First-principles data

compound & space group & case & method & remark & result \\
\hline
FeB-type manganese monoboride & Pnma & (001) face, 4.1 Å thin film & GGA-PBE & doubtful & near-Fermi-level density of states (DOS, window half-width ≈ 0.2 eV) 0.405 states/eV per atom; spin polarization near E_F 38.49 %; maximum site-projected spin moment 3.084 μ_B \\
NbWSi4 & - & (010) film, about 12 Å thick ({001} on the underlying tetragonal axes), with As for the outermost Si & GGA-PBE & - & near-Fermi-level density of states (DOS, window half-width ≈ 0.2 eV) 0.393 states/eV per atom \\
CuO2Sn & P4mm & ultrathin sheet, layer count 1 & PBE+D3(BJ) & - & near-Fermi-level density of states (DOS, window half-width ≈ 0.2 eV) 0.232 states/eV per atom \\
AgZr2 & - & (001) thin film, ≈12-Å-thick layer & WC & - & near-Fermi-level density of states (DOS, window half-width ≈ 0.2 eV) 1.252 states/eV per atom \\
Mo2N2RuTi & Imm2 & (100) face, 8.3 Å thin film & GGA-PBEsol & - & near-Fermi-level density of states (DOS, window half-width ≈ 0.2 eV) 0.585 states/eV per atom \\
δ′-niobium(III) nitride & P63/mmc & - & GGA-PBE & - & near-Fermi-level density of states (DOS, window half-width ≈ 0.2 eV) 0.205 states/eV per atom; average v_F 4.487 10⁵ m/s \\
rock-salt ZrN & Fm-3m & (001) surface, 20.5 Å film & r2SCAN meta-GGA & - & near-Fermi-level density of states (DOS, window half-width ≈ 0.2 eV) 0.335 states/eV per atom \\
NiRuSi4 & P4/mmm & (101) face, 6.4 Å thin film & r2SCAN meta-GGA & - & near-Fermi-level density of states (DOS, window half-width ≈ 0.2 eV) 0.418 states/eV per atom \\
B11 CuTi & - & (100) face, 9.4 Å thin film & PW91 & - & near-Fermi-level density of states (DOS, window half-width ≈ 0.2 eV) 0.851 states/eV per atom \\
delafossite CoO2Pd & R-3m & (11-20) face, 8.4 Å thin film & r2SCAN meta-GGA & - & near-Fermi-level density of states (DOS, window half-width ≈ 0.2 eV) 0.326 states/eV per atom \\
LuOs2Si2 & I4/mmm & (100) surface, 4.1 Å film & GGA-PBEsol & - & near-Fermi-level density of states (DOS, window half-width ≈ 0.2 eV) 0.980 states/eV per atom \\
L10-ordered GaMn & - & (101) face, 8.7 Å thin film & GGA-PBE & - & near-Fermi-level density of states (DOS, window half-width ≈ 0.2 eV) 0.665 states/eV per atom; spin polarization near E_F -28.74 %; maximum site-projected spin moment 3.010 μ_B \\